DFT results

Within r2SCAN meta-GGA, ZrCoZn (Cmcm) (+1.6% uniaxial strain along [001], other dimensions held) is found to have a lowest Γ-point phonon frequency excluding acoustic modes (imaginary reported as negative) of 131.9 cm⁻¹.
3R-molybdenum(IV) sulfide (No. 160) (under an applied pressure of 2 GPa) was studied in vdW-DF-cx, where its lowest Γ-point phonon frequency excluding acoustic modes (imaginary reported as negative) equals 291.4 cm⁻¹.
CuFr5O2Po (No. 123) was studied in GGA-PBEsol, where its lowest Γ-point phonon frequency excluding acoustic modes (imaginary reported as negative) equals 25.76 cm⁻¹.
Within r2SCAN meta-GGA, Ni6Sc4TiV (No. 12) (under an applied pressure of 5 GPa) is found to have a lowest Γ-point phonon frequency excluding acoustic modes (imaginary reported as negative) of 43.50 cm⁻¹.
Within HSE12s, C40 vanadium disilicide ([11-20], [1-100] shear strain component = +2.25%) is found to have a lowest Γ-point phonon frequency excluding acoustic modes (imaginary reported as negative) of 165.7 cm⁻¹.
delta′-niobium mononitride (+0.75% uniaxial strain parallel to [1-100]) was studied in HSE06 hybrid DFT, where its lowest Γ-point phonon frequency excluding acoustic modes (imaginary reported as negative) equals 176.2 cm⁻¹.
Within rVV10, Ge2MgO6Sn (No. 146) is found to have a lowest Γ-point phonon frequency excluding acoustic modes (imaginary reported as negative) of 59.91 cm⁻¹.
Within rVV10, Se4Sn3Te2 (No. 164) (+1.6% uniaxial strain parallel to [11-20]) (remark: doubtful: it relaxed to a cell whose proportions differ from the given one's by over 8%) is found to have a lowest Γ-point phonon frequency excluding acoustic modes (imaginary reported as negative) of 19.23 cm⁻¹.
YNbGe (P4/nmm) was studied in PET-MAD-S 1.6 (machine-learned potential), where its lowest Γ-point phonon frequency excluding acoustic modes (imaginary reported as negative) equals 107.0 cm⁻¹.
Within r2SCAN meta-GGA, CoAuCu (P3m1) (+2% biaxial strain in the (11-20) plane) is found to have a lowest Γ-point phonon frequency excluding acoustic modes (imaginary reported as negative) of 52.10 cm⁻¹.
Within r2SCAN meta-GGA, Ba3O7Ti2 (No. 42) (-0.75% uniaxial strain parallel to [010]) is found to have a lowest Γ-point phonon frequency excluding acoustic modes (imaginary reported as negative) of 79.49 cm⁻¹, an average high-frequency dielectric constant of 4.855 and a directionally averaged long-wavelength refractive index of 2.203.
Cu3Sn (No. 194) ([1-100], [11-20] shear strain component = +2.25%) was studied in HSE06 hybrid DFT, where its lowest Γ-point phonon frequency excluding acoustic modes (imaginary reported as negative) equals 85.92 cm⁻¹.
O6ScTaZr (No. 102) (-2.4% isotropic strain within the (001) plane) was studied in r2SCAN meta-GGA, where its lowest Γ-point phonon frequency excluding acoustic modes (imaginary reported as negative) equals 60.85 cm⁻¹.
ordered HgSe0.75Te0.25 (No. 160) (+1.2% isotropic strain within the (11-20) plane) was studied in PET-MAD-S 1.6 (machine-learned potential), where its lowest Γ-point phonon frequency excluding acoustic modes (imaginary reported as negative) equals 17.64 cm⁻¹.
Within r2SCAN meta-GGA, AgClSSr (No. 129) (+2.4% uniaxial strain parallel to [001]) is found to have a lowest Γ-point phonon frequency excluding acoustic modes (imaginary reported as negative) of 37.47 cm⁻¹, an average high-frequency dielectric constant of 5.046 and a directionally averaged long-wavelength refractive index of 2.246.
Within r2SCAN meta-GGA, AlAs4Ga5P2 (No. 146) (+3.6% uniaxial strain parallel to [1-100]) is found to have a lowest Γ-point phonon frequency excluding acoustic modes (imaginary reported as negative) of 67.56 cm⁻¹.